When Hf2SnSiO8 (Pm) is calculated with DFT-PBEsol (remark: doubtful: the cell and its end members may not have kept one structure), the HfSnO4–HfSiO4 mixing energy (Pmn21 endmembers as reference) is 19.49 meV/atom.